Q: What does ωB97M-V//ωB97X-D3(BJ) give for the gas-phase ligand exchange WH2Cp2 + Al(CH3)3 → WH(CH3)Cp2 + AlH(CH3)2 (remark: not checked against measurements)?
A: The enthalpic barrier at 298 K from infinitely separated reactants along the singlet reaction path is 150.0 kJ mol⁻¹.